DFT results

PdAu2Bi in No. 59
functional: r2SCAN meta-GGA
remark: metallic, and in good metals electrons carry most of the heat
Pugh's ductility index (B/G): 5.19
longitudinal acoustic velocity: 3.03 km s⁻¹
transverse elastic wave velocity vt: 1.19 km s⁻¹
mean sound speed: 1.35 km s⁻¹
TD: 148 K
lower limit of lattice thermal conductivity: 0.41 W/mK